First-principles data

[r2SCAN meta-GGA] orthorhombic LiBO2 [Pca21]: fraction of the full-spectrum IR intensity in the strongest line between 770 and 1250 cm⁻¹ = 14 %, integrated molar absorption coefficient of the strongest IR line from 770 to 1250 cm⁻¹ = 461 km/mol per formula unit, total IR intensity per unit volume between 770 and 1250 cm⁻¹ = 82.41 km/mol per Å³